Calculated properties

DFT-PBEsol run on Li2RaSiS4 (I-42m), neutral Ra vacancy, 32-atom cell, from the pure elements (remark: doubtful) finished: formation energy E_f = 7.25 eV